Computed values

La2CuGe6 [Amm2] | r²SCAN | reflectance (λ = 450 nm) 51 % | reflectance (λ = 550 nm) 58 % | reflectance (λ = 633 nm) 60 % | reflectance (λ = 650 nm) 61 %